r2SCAN+U run on orthorhombic potassium metatitanate [Cmcm, No. 63] finished: lattice thermal conductivity along a at 300 K by the Boltzmann equation in r2SCAN+U = 1.09 W/(m K), lattice thermal conductivity along b at 300 K by the Boltzmann equation in r2SCAN+U = 1.35 W/(m K), lattice thermal conductivity along c at 300 K by the Boltzmann equation in r2SCAN+U = 4.37 W/(m K), lattice thermal conductivity in its best direction at 300 K by the Boltzmann equation in r2SCAN+U = 4.37 W/(m K), free path beyond which half of the heat is carried at 300 K by the Boltzmann equation in r2SCAN+U = 2.9 nm, mean lattice thermal conductivity with one isotope of each element at 300 K by the Boltzmann equation in r2SCAN+U = 2.28 W/(m K)